formula & symmetry & theory & strongest infrared line [cm-1] & strongest infrared line's intensity [km/mol] & total infrared intensity [km/mol] & highest polar longitudinal frequency [cm-1] \\
\hline
LaOBr & No. 129 & r²SCAN & 287 & 1336 & 1892 & 528 \\